Calculated properties

LuCoC2 (Amm2), +0.75% shear strain between [001] and [010] | DFT (r2SCAN) (remark: doubtful) | mean Fermi velocity: 2.514 10⁵ m/s
CoW (Pm-3m) | DFT-PBEsol (remark: not the ground state; doubtful) | mean Fermi velocity: 2.819 10⁵ m/s
AuPd (Pmmn) | vdW-DF3-opt1 (remark: doubtful) | mean Fermi velocity: 3.221 10⁵ m/s
AuCa (Cmcm) | DFT-PBEsol (remark: doubtful) | mean Fermi velocity: 5.163 10⁵ m/s
AgCuIn2 (Amm2) | optB88-vdW (remark: doubtful) | mean Fermi velocity: 11.29 10⁵ m/s
SrGa2Bi (P4/mmm), in the unit cell of SrSn2Bi | WC (remark: doubtful) | mean Fermi velocity: 5.849 10⁵ m/s
LaBr2 (R3m), (0001)-plane biaxial strain: +2.4% | DFT (LDA) | mean Fermi velocity: 0.981 10⁵ m/s
InSc (P4/mmm) | DFT (r2SCAN) (remark: doubtful) | mean Fermi velocity: 3.217 10⁵ m/s
MgSc2In (Pmmm) | optB88-vdW (remark: doubtful) | mean Fermi velocity: 2.301 10⁵ m/s
GaAg3 (Pm-3m) | DFT (r2SCAN) (remark: doubtful) | mean Fermi velocity: 12.00 10⁵ m/s
ScZrRuZn (F-43m) | AM05 (remark: doubtful) | mean Fermi velocity: 3.638 10⁵ m/s
WMoAl2 (Pmmm) | DFT (r2SCAN) (remark: doubtful) | mean Fermi velocity: 6.409 10⁵ m/s